DFT results

Within PBEsol, osarsite (OsAsS) in P2$_{1}$/c is found to have a polycrystalline shear modulus in the Voigt-Reuss-Hill approximation of 123.6 GPa, an aggregate Young's modulus Y (VRH) of 305.0 GPa, a Hill-averaged Poisson ratio of 0.234, a longitudinal sound velocity v$_{l}$ (polycrystalline) of 5.923 km/s and a transverse acoustic velocity v$_{T}$ in polycrystalline form of 3.490 km/s.